According to r2SCAN, an O vacancy holding one H (charge 0; as H on metal; the missing O was bonded to 2 Ga and 1 Zn; nearest metals Ga at 1.8 Å, Ga at 1.8 Å, In at 3.0 Å, Zn at 3.1 Å and Zn at 4.0 Å) in low-density non-crystalline InGaZnO4 (mass density 5.24 g/cm³) (remark: not checked against measurements; a learned potential made the glass; this form is never the stable one in HSE06) has a standard deviation of the whole ESR pattern from In, Ga and H hyperfine splittings of 729.7 mT, a standard deviation of the whole ESR pattern from In, Ga and H hyperfine splittings (without the nucleus that adds most) of 9.3 mT and a participation ratio of the spin (as a share of a cell of about 170 atoms) of 0.020.